bare Cu(111), Cl atom (bonded to Mo, and to Cu of the surface; one of 2 alike) of intact adsorbed MoOCl4, coverage 1.14 per nm²
functional: r2SCAN on r2SCAN+rVV10 geometries
remark: at best metastable, as a reacted form is lower
ground-state QTAIM charge of Cl: -0.55 e
Bader charge on core-ionised Cl, counting the hole's positive charge: -0.02 e
number of electrons gained by the adsorbate on core-hole formation from Bader analysis, which overestimates the charge transfer: 0.61

clean (110) surface of tungsten, Cl atom (in ClMoO2; bonded to Mo, and to W of the surface) of reacted MoO2Cl2 (split into ClMoO2 (on W) and Cl (on W)), coverage 0.88 per nm²
functional: r2SCAN on r2SCAN+rVV10 geometries
remark: other products may be lower
ground-state QTAIM charge of Cl: -0.62 e
Bader charge on core-ionised Cl, counting the hole's positive charge: -0.06 e
number of electrons gained by the adsorbate on core-hole formation from Bader analysis, which overestimates the charge transfer: 0.64